Computed values

According to ωB97M-V//ωB97X-D3(BJ), gaseous RhCp(CO)(NMe3) (name: carbonyl(cyclopentadienyl)(trimethylamine)rhodium) has a change in the cation's energy on relaxing from the neutral's geometry of -0.29 eV.

At the r²SCAN ΔSCF on r²SCAN+rVV10 geometries level, an Al atom (bonded to 2 C and Cl, and to O of the surface) of intact adsorbed AlMe2Cl on hydroxylated (0001) surface of α-Al2O3 with a bridging OH density of 15.3 nm⁻² (surface concentration Γ = 0.73 nm⁻²) (remark: not checked against measurements) shows a core-level Al 2p3/2 binding-energy shift (relative to Al bonded to 2 C and Cl in gaseous AlMe2Cl) of -2.91 eV, an initial-state part of the Al 2p3/2 shift (relative to Al bonded to 2 C and Cl in gaseous AlMe2Cl) of -1.83 eV and a final-state (screening) part of the Al 2p3/2 shift (relative to Al bonded to 2 C and Cl in gaseous AlMe2Cl) of -1.08 eV.

At the RPBE ΔSCF on r²SCAN+rVV10 geometries level, an S atom (in FS; bonded to F, and to 2 Ru of the surface) of reacted SF4 (split into FS (on Ru), F (on Al) and 2 × F (on Al and Ru)) on clean RuAl(110) surface (surface concentration Γ = 1.00 nm⁻²) (remark: its lab check passed, but had no case like this; other products may be lower) shows a core-level S 2p3/2 binding energy (from the Fermi level, calibrated to one measured line) of 163.03 eV.

According to DFT-r2SCAN, an O atom (bonded to 1 In, 1 Ga and 2 Zn; 2.96 Å from the defect) at an O vacancy holding one H (charge +1; as H on metal; the missing O was bonded to 1 In, 1 Ga and 1 Zn; nearest metals Zn at 1.7 Å, In at 2.1 Å, Ga at 2.5 Å, Ga at 3.0 Å and Zn at 3.6 Å) in amorphous In-Ga-Zn oxide (In:Ga:Zn = 2:1:1) (remark: not checked against measurements; a learned potential made the glass; includes a lasting rearrangement of the glass; without the cell's charged background, about 0.2 eV higher per unit of positive charge; with the core hole its sign may differ) has an initial-state O 1s binding-energy shift (relative to its element's mean in the defect-free film) of 0.03 eV and an initial-state O 1s binding-energy shift (relative to the same atom without the defect) of 0.36 eV.

At the CCSD(T)//PBE0-D3(BJ) level, the gas-phase reaction SnH3(NiPr2) → SnH3 + NiPr2 (remark: not checked against measurements) shows a bond dissociation enthalpy at 298 K of 251.0 kJ/mol.

According to PBE0-D3(BJ)/SMD//B3LYP-D4, the aqueous cleavage of the Ti-N bond of Ti(OH)3-NHTi(OH)3 (a cluster model of the oxidised surface of a nitride of Ti) by H2O2 (keeping its O-O bond) (3 further explicit waters, etchant at 1 mol/L, a path on which the metal first binds the new group) (remark: this method missed its lab check; the metal has fewer neighbors than in many solids, so may react far more easily than its film; the metal may hold too few waters; ωB97M-V's barriers on metals are below measured ones; forms with a further bridge, which can be much lower, were left out) has a Gibbs energy barrier at 25 °C (largest rise from the reactants or any minimum reached first) of 35.9 kJ/mol and a log10 of the Eyring rate per bond in s⁻¹ (25 °C, 1 mol/L of etchant) of 6.5.

At the DD-PBE0 on HSE06 geometries level, a vacancy of Al in wurtzite AlN [P63mc] (charge 0, spin 3/2, about C3v symmetry, nucleus: N with 4 Al at 1.88 to 1.91 Å, 5.04 Å from the atom with the most spin, mean of 3 alike) shows an isotropic ¹⁴N hyperfine coupling a of 0.73 MHz, an axial ¹⁴N hyperfine coupling b (A∥ = a + 2b) of 0.51 MHz, a quadrupole coupling eQVzz/h of ¹⁴N of 0.09 MHz and a net spin on the atom (in its Voronoi cell) of 0.025 electrons.

According to scalar-relativistic PBE0, an isolated pair of neutral Cl and Xe atoms (lowest electronic state found, relative to the separate atoms) (remark: not checked against measurements) has an interaction energy (0.6 Å apart) of 968.0 eV, an interaction energy (0.7 Å apart) of 585.7 eV, an interaction energy (0.8 Å apart) of 376.9 eV, an interaction energy (0.9 Å apart) of 254.5 eV, an interaction energy (1 Å apart) of 175.3 eV and an interaction energy (1.1 Å apart) of 121.8 eV.

At the PBE0-D3(BJ) level, the gas-phase reaction AlH2(NMe2) → AlH + HNMe2 (remark: not checked against measurements) shows a reaction enthalpy at 298 K of 214.3 kJ/mol and a reaction entropy at 298 K and 1 bar of 146 J/(mol K).

According to r²SCAN+rVV10, anatase TiO2 with 1 Mg for Ti and 1 interstitial Mg in 8 formula units (lowest arrangement found, stress-free, space group P1, the ideal anatase cell's axes a ≤ b) (remark: not checked against measurements; includes local shifts around the defects) has a mean polar displacement of Ti along a of 0.023 Å, a mean polar displacement of Ti along b of 0.013 Å and a mean polar displacement of Ti along c of 0.011 Å.

At the RPBE-D3//r²SCAN+rVV10 level, BCl3 adsorbate on hydroxylated hexagonal wurtzite ZnO(10-10) with surface densities of 3.0 nm⁻² terminal OH, 3.0 nm⁻² bridging OH and 3.0 nm⁻² H2O (coverage 0.75 per nm², reacted: split into BOHCl2 (with OH from the surface, unbound) and Cl (on Zn), 1 B-Cl bond opened) (remark: not checked against measurements; other products may be lower) shows a reactive adsorption energy from the gas (negative if exothermic) of -1.73 eV.

At the DFT (LDA) level, antipolar o-HfO2 (Pbca) with 18.8% Sm cation substitution compensated by 4.69% vacancies on the O sublattice (fully relaxed, single Hf26Sm6O61 SQS) (remark: not checked against measurements; a more distorted form of the stress-free antipolar phase is lower) shows a shortest edge of the pseudocubic cell of 5.066 Å, a middle edge of the pseudocubic cell of 5.092 Å and a longest edge of the pseudocubic cell of 5.184 Å.